Within r2SCAN meta-GGA, Gd5Sn4 (space group Pnma) is found to have a 5p-projected electron count per Sn site in the occupied bands of 3.0 and a Sn 5p-band center vs. E_F (occupied states) of -1.99 eV.